Simulation summary

DFT (r2SCAN) gives WPdPt (space group Imm2) a wavelength of the dip in R(λ) of 520 nm and a reflectivity at the bottom of the spectral dip of 55 %.
DFT (r2SCAN) predicts that ZrZn8 (space group I4/mmm) has a wavelength of the dip in R(λ) of 470 nm and a reflectivity at the bottom of the spectral dip of 61 %.
DFT (r2SCAN) predicts that Y2ScGa (space group P4/mmm) has a wavelength of the dip in R(λ) of 660 nm and a reflectivity at the bottom of the spectral dip of 48 %.
DFT (r2SCAN) predicts that YPd6Si4 (space group P-6m2) has a wavelength of the dip in R(λ) of 570 nm and a reflectivity at the bottom of the spectral dip of 43 %.